## Au3Zn13 in Amm2, No. 38, neutral zinc vacancy (site 3 of 7), 32-atom host supercell
r2SCAN results
mean outward shift of the defect site's first shell of neighbours: -0.048 Å
largest shift of a host atom: 0.080 Å

## Ta3NbP4 in Imm2, No. 44
PBEsol results
lowest optical phonon at the zone centre (negative if imaginary): 141.3 cm⁻¹

## orthorhombic Pt3Si, substitutional cobalt on the platinum site (site 2 of 2), substituted fraction x = 1/24
PBEsol results
substitution energy: 0.56 eV

## α-molybdenum monoboride(100) slab, film thickness 7.8 Å
PBEsol results
work function: 4.47 eV

## Mg2AuZn3 in R-3m, Pb substituting for Mg, 25% Pb
OFR2 results
density of states within about 0.4 eV of the Fermi level: 0.296 states/eV per atom

## ScPtGe(001) slab in Pnma, No. 62, film thickness 3.7 Å
HSE06 results
density of states within about 0.2 eV of the Fermi level: 0.493 states/eV per atom

## Sr4CaTe5(110) slab in I4/mmm, No. 139, film thickness 9.8 Å
HSE06 results
electron affinity: 2.31 eV

## cubic magnesium germanide(111) slab, film thickness 14.7 Å
PBEsol+D3(BJ) results
remark: doubtful: it includes the strain energy of another functional's geometry
surface energy: 0.92 J/m²

## BaIr2Ga3 in Cmcm, No. 63, substitutional aluminum on the gallium site (6-fold site), substituted fraction x = 1/12
r2SCAN results
lattice constant a: 10.62 Å
lattice constant b: 7.791 Å
lattice constant c: 5.677 Å
mean distance from the doped site to its 6 nearest neighbours: 2.583 Å
change in volume per atom: -0.116 %

## CsAgS3 in C2/c, (001) surface, 10.3 Å film
HSE06 results
calculated band gap: 2.53 eV

## CrWCN in P3m1, No. 156
HSE06 results
density of states within about 0.2 eV of the Fermi level: 0.411 states/eV per atom
mean Fermi velocity: 4.189 10⁵ m/s

## CoNi2Cu(11-20) slab in R-3m, No. 166, film thickness 3.7 Å
HSE06 results
remark: doubtful: the run may have ended in a false, metastable or unconverged electronic or spin state
density of states within about 0.2 eV of the Fermi level: 0.253 states/eV per atom
spin polarisation near the Fermi level: -3.74 %
largest spin moment on one atom: 2.154 μB

## MgCd4S5 in I-4, No. 82
GLLB-SC results
calculated widest gap near the Fermi level: 2.987 eV
calculated gap between filled and empty levels: 2.987 eV

## FeCoPd2P2 in P-4m2, No. 115, substitutional silver on the palladium site, substituted fraction x = 1/8
r2SCAN+SOC results
density of states within about 0.4 eV of the Fermi level: 0.486 states/eV per atom

## V6FeIr in Pm-3, No. 200, neutral nitrogen in an interstitial position, 32-atom host supercell
LDA results
density of states within about 0.4 eV of the Fermi level: 0.847 states/eV per atom

## silver(I) nitrate in P21212, No. 18, substitutional lead on the silver site, substituted fraction x = 1/8
r2SCAN results
substitution energy: -0.33 eV

## CaTaGe in P4/nmm, No. 129
LDA results
remark: doubtful: it includes the strain energy of another functional's geometry
formation energy: -0.48 eV per atom

## α-titanium(10-11) slab in P63/mmc, No. 194, film thickness 19.8 Å
HSE06 results
work function: 3.69 eV
experimental value: Ti (P63/mmc): work function = 4.09 eV (thermionic emission)

## Ta4VGe3 in I4/mcm, (100) surface, 10.0 Å film
PBEsol results
surface energy: 2.75 J/m²

## SrCuSeF in P4/nmm, (100) surface, 8.0 Å film
r2SCAN results
electron affinity: 2.20 eV

## tetragonal barium tungstate, substitutional hafnium on the tungsten site, substituted fraction x = 1/4
r2SCAN+rVV10 results
net spin moment of the cell: 2 μB
largest spin moment on one atom: 0.673 μB

## FeB in Pnma, (001) surface, 5.9 Å film
PBEsol results
magnetic moment: 0.86 μB per atom

## MgTiTa in P4/nmm, No. 129
r2SCAN results
lattice constant a: 3.290 Å
lattice constant c: 10.65 Å

## HfZr2TiN4(11-20) slab in P-6m2, No. 187, film thickness 7.7 Å
EV93 results
density of states within about 0.2 eV of the Fermi level: 0.492 states/eV per atom

## Mg3CdS2Se2 in Cmm2, No. 35
sX-LDA results
calculated widest gap near the Fermi level: 2.702 eV
calculated gap between filled and empty levels: 2.702 eV

## Mn5Si in P-62m, No. 189
r2SCAN results
remark: without LO-TO splitting
highest zone-center phonon: 424 cm⁻¹

## VPt3 in Pm-3m, Al substituting for Pt, 1 in 24
r2SCAN results
lattice constant a: 3.898 Å
mean distance from the doped site to its 12 nearest neighbours: 2.739 Å
change in volume per atom: -0.083 %

## BaSrAu4(11-20) slab in P6/mmm, No. 191, film thickness 9.5 Å
LDA results
density of states within about 0.2 eV of the Fermi level: 0.383 states/eV per atom

## ilmenite-type zinc metatitanate in R-3, No. 148, substitutional silver on the titanium site, substituted fraction x = 1/8
HSE06 results
remark: doubtful: the run may have ended in a false, metastable or unconverged electronic or spin state
calculated widest gap near the Fermi level: 2.229 eV
calculated gap between filled and empty levels: 0.000 eV
largest spin moment on one atom: 0.438 μB
experimental value: undoped ZnTiO3 (R-3): band gap = 3.06 eV

## InGaO3 II
AM05 results
calculated widest gap near the Fermi level: 1.522 eV
calculated gap between filled and empty levels: 1.522 eV
experimental value: InGaO3 (β-Ga2O3 type, C2/m): band gap = 3.3 eV (approximate)

## strontium tungstate, (010) surface slab, with a thickness of about 12 Å, orientation given in the ordered crystal's own axes
HISS results
calculated band gap: 6.17 eV

## Mg7Zn in P-6m2, neutral Zn-on-Mg antisite (site 1 of 3), 48-atom cell
rVV10 results
remark: doubtful
density of states within about 0.4 eV of the Fermi level: 0.341 states/eV per atom